| Crystal | System | Functional | Isotropic ¹⁷O HFCC [MHz] | Axial component of the ¹⁷O hyperfine tensor, (A∥ − A_iso)/2 [MHz] | ¹⁷O quadrupole coupling constant [MHz] | EFG asymmetry (V_xx − V_yy)/V_zz | ∫(ρ↑ − ρ↓) dV over the atom's Voronoi cell [electrons] | net s-electron spin within the atom's projector augmented-wave sphere [electrons] |
|---|---|---|---|---|---|---|---|---|
| corundum (aluminum(III) oxide) | La–C defect pair (LaAl–CO), charge -1, spin 1/2, about C1 symmetry, nucleus: O with 3 Al at 1.80 to 1.93 Å and 1 La at 2.19 Å, 4.26 Å from the atom with the most spin | HSE06 hybrid DFT | -7.87 | -2.49 | 3.59 | 0.63 | 0.014 | 0.001 |